Calculated properties

Calculations on the etch step (*O)3Si(OH) + H2O(g) → (*O)2Si(OH)2 + *OH (H2O breaking the Si-O back bond) on SiO2 (amorphous) with 2.1 × 10¹⁴ OSiMe3/cm² and 2.1 × 10¹⁴ OH/cm² (reacting Si initially has O nearest neighbors at 1.60, 1.61, 1.62 and 1.65 Å and loses its bond to the one at 1.65 Å, 1.45 nm² cell) with r2SCAN+rVV10 (remark: one patch of a glass that a learned potential made; one site of one small amorphous model) yield a Si-O distance at the transition state (a bond that the reaction forms) of 1.71 Å, a O-H distance at the transition state (a bond that the reaction forms) of 1.95 Å, a scissile O–H bond length in the transition structure of 1.00 Å, a scissile Si–O bond length in the transition structure of 2.64 Å and a TS imaginary frequency (lower bound) of 291 cm-1.
With r2SCAN+rVV10, we obtain for the etch step (*Si)3SiBr + H2O(g) → (*Si)2SiBr(OH) + *SiH (H2O breaking the Si-Si back bond) on Si(111) with a single bromine atom chemisorbed on each first-layer silicon atom (1.15 nm² surface cell) a Si-O distance at the transition state (a bond that the reaction forms) of 1.72 Å, a Si-H distance at the transition state (a bond that the reaction forms) of 1.75 Å, a scissile O–H bond length in the transition structure of 1.11 Å, a scissile Si–Si bond length in the transition-state geometry of 3.42 Å and a TS imaginary frequency (lower bound) of 338 cm-1.
With r2SCAN+rVV10, we obtain for the etch step (*N)2(*NH)SiF + H2O(g) → (*N)2SiF(OH)···*NH2 (H2O adding across the Si-N back bond (to *NH)) on β-Si3N4(0001) terminated with 6.0 NH2/nm² and 6.0 NH/nm² (1.50 nm² surface cell) a Si-O separation at the saddle point (bond formed in the reaction) of 1.91 Å, a N-H separation at the saddle point (bond formed in the reaction) of 1.32 Å, an O-H separation at the saddle point (bond broken in the reaction) of 1.15 Å and a lower bound on the magnitude of the transition-state imaginary frequency of 985 cm-1.